First-principles data

* amorphous SiO₂ with 4.1 OH/nm², reaction O-H* + PCl3 → O-PCl2* + HCl, 1.45 nm² cell, gas at 10 Pa: transition-state theory on r2SCAN+rVV10 (remark: this method missed its lab check on sticking probabilities; one patch of a glass that a learned potential made; the slab has a lower form) Arrhenius activation energy of the surface reaction starting from the adsorbed state at 250 °C 1.41 eV, log10 of the prefactor of the reaction from the adsorbed state in s⁻¹ at 250 °C 12.3, log10 k_fwd (k_fwd in s⁻¹, adsorbed reactant) at 250 °C -1.3, log10 of the rate constant of the reverse reaction in s⁻¹ at 250 °C -0.5, base-10 logarithm of the reactive sticking coefficient, 250 °C -12.3
* freestanding (001)-oriented nonpolar Pbcn Hf₀.₅Zr₀.₅O₂ thin film with a thickness of 6 cation layers, indexed on a 5.0 × 5.7 × 5.2 Å cell, Hf and Zr in alternate planes, bare: r2SCAN on r2SCAN+rVV10 geometries (remark: not checked against measurements) specific surface energy (mean of both faces) 1.7 J/m^2, relative energy ΔE referenced to monoclinic P21/c bulk 610.9 meV per cation, energy of the parent bulk crystal relative to the bulk monoclinic (P21/c) phase 107.5 meV per cation, magnitude of the vacuum-level offset between the two faces 0.00 eV
* monoclinic hafnium(IV) oxide, P dopant on a Hf site (P_{Hf}), net spin 0 μB at charge +1 and 1 μB at charge 0, in a metastable form at charge +1: hybrid DFT (HSE06) (remark: one charge is never the lowest (negative U)) mass-weighted lattice relaxation ΔQ between the +1 and 0 charge states 6.59 amu^½ Å, largest single-atom relaxation between charge states +1 and 0 0.80 Å
* AlH₂(CH₃)* dissociation to AlH(CH₃)* + H* on the CoAl(110) surface exposing both Al and Co: RPBE//rev-vdW-DF2 activation barrier relative to the adsorbed reactant 0.01 eV, apparent activation energy relative to the gas-phase reactant -3.10 eV
* cleavage of hydrogen from surface-bound CH₂, with CH and H both staying adsorbed, on tetragonal MoSi₂(112) terminated by silicon: optB88-vdW//rev-vdW-DF2 (remark: the same calculation in rev-vdW-DF2 missed its lab check) activation barrier relative to the adsorbed reactant 0.77 eV
* aluminium arsenide (AlAs), O dopant on an As site (O_{As}), charge +1, O relaxed off the site, no free-carrier scattering, 1e20 defects/cm³: r2SCAN + T-matrix and Boltzmann transport (remark: this method missed its lab check on dopants that give free carriers; the defect's scattering is probably a little low) lattice thermal conductivity κL at room temperature for a boundary mean free path of 20 nm 6.29 W/m·K, lattice thermal conductivity κL at room temperature for a boundary mean free path of 100 nm 12.2 W/m·K, lattice thermal conductivity κL at room temperature for a boundary mean free path of 1000 nm 21.3 W/m·K
* gas-phase reaction CH2C(OH)CHCO → CH2CCCO + H2O: rev-vdW-DF2//PBE0-D3(BJ) (remark: the same calculation in ωB97M-V missed its lab check on main-group barriers) ΔH‡ at 298 K for one step 228.2 kJ mol⁻¹
* AlSb (F-43m), antiphase boundary on (110), under 2% tensile biaxial strain in the plane: LDA on r2SCAN geometries (remark: not checked against measurements) fault energy per unit area 383 mJ/m²
* surface reaction N₂(ads) → 2 N(ads) on Si-terminated WSi₂(112) (tetragonal phase): rev-vdW-DF2 (remark: not checked against measurements) energy change of the surface reaction, each species adsorbed on its own -1.82 eV
* interstitial H in amorphous In-Ga-Zn-O with an In:Ga:Zn atomic ratio of 2:1:2, 161-atom sample no. 4: HISS (remark: a learned potential made the glass; not checked against measurements; corrected for the glass's own relaxation) (+1/-1) CTL below the CBM (minimum-energy site for each charge, hydridic H only at -1) -0.88 eV, energy separation EC − ET for the +1/-1 transition between the lowest-energy sites of the two charge states -0.46 eV
* the gas-phase dissociative electron attachment e⁻ + ZrHF → ZrF⁻ + H: PBE0-D3(BJ)//ωB97X-D3(BJ) (remark: not checked against measurements) thermochemical threshold at 0 K 2.14 eV
* Ge-alloyed polar Pca2₁ Hf₀.₅Zr₀.₅O₂ with Ge on 18.8% of cation sites, stress-free, one quasi-random Hf13Zr13Ge6O64 cell: r2SCAN+rVV10 (remark: the polar phase is strongly distorted) ECN of Ge 5.2, mean bond length of germanium atoms 1.889 Å, ECN of Hf 6.0, mean bond length of hafnium atoms 2.095 Å, ECN of Zr 6.3, mean bond length of zirconium atoms 2.124 Å
* SiH3Br adsorbed on Si-terminated ZrSi2(021) (axes c < a < b): detailed balance with unit sticking on rev-vdW-DF2 (remark: this method missed its lab check on binding energies) common logarithm of the desorption rate coefficient k_des in s⁻¹ at 200 °C 10.9, common logarithm of the desorption rate coefficient k_des in s⁻¹ at 300 °C 11.7, common logarithm of the desorption rate coefficient k_des in s⁻¹ at 400 °C 12.3
* reaction Ti(CH3CH(CH2)O)(CH3CH(CH3)O)* → Ti(CH3CH(CH3)O)* + CH3CH(CH2)O* on Si/Ti-terminated C54-TiSi2(131) (axes a < b < c): harmonic transition-state theory on rev-vdW-DF2 (remark: this method missed its lab check on barriers; the barrier may be too low, as DFT didn't follow the whole path) log10 of the forward rate constant in s⁻¹ at 200 °C -4.2, log10 of the forward rate constant in s⁻¹ at 300 °C -1.2, log10 of the forward rate constant in s⁻¹ at 400 °C 0.9, log10 of the site-normalized backward rate constant in s⁻¹ at unit coverages, 300 °C 6.2
* reaction Ni(EtCp)2* → Ni(EtCp)* + (EtCp)* on Si-terminated NiSi2(111): rev-vdW-DF2 (remark: this method missed its lab check; the path may rise further; only an estimate, as no saddle converged) activation barrier relative to the adsorbed reactant 0.80 eV, apparent activation energy relative to the gas-phase reactant -0.76 eV
* beta-trisilicon tetranitride (P6₃/m), Au interstitial (Auᵢ), charge 0, spin 1/2, about C3h symmetry, nucleus: Si with 4 N at 1.73 to 1.77 Å, 2.7 Å from the atom with the most spin, mean of 3 alike: r2SCAN on HSE06 geometries (remark: the isotropic part lacks core polarization) ²⁹Si isotropic hyperfine coupling constant 5.11 MHz, ²⁹Si dipolar hyperfine coupling T (A∥ = a_iso + 2T) -0.63 MHz